low-cristobalite SiO<sub>2</sub>(101) carrying 4.9 single silanol (≡Si–OH) sites per nm², etch step (*NH)2(*O)SiF + HF(g) + NH3(g) → (*NH)2SiF2 + *OH + NH3(g) (HF breaking the Si-O back bond, with NH3 as the proton's relay; NH in place of two of the site's O neighbours), simulation box with 1.63 nm² in-plane area / RPBE//r2SCAN+rVV10 (remark: not checked against measurements; a proton is already shared or passed in the adsorbed state) / pre-reaction coadsorption energy of the two molecules (negative values indicate binding): -0.94 eV
β-Si<sub>3</sub>N<sub>4</sub>(0001) with surface group densities of 6.0 nm⁻² for NH<sub>2</sub> and 6.0 nm⁻² for NH, etch step (*N)2(*NH)SiF + HCl(g) + NH3(g) → (*N)2SiClF···*NH2 + NH3(g) (HCl adding across the Si-N back bond (to *NH), with NH3 as the proton's relay), simulation box with 1.50 nm² in-plane area / HSE06-D3(BJ)//r2SCAN+rVV10 with a CCSD(T) cluster correction (remark: not checked against measurements; a proton is already shared or passed in the adsorbed state) / pre-reaction coadsorption energy of the two molecules (negative values indicate binding): -1.52 eV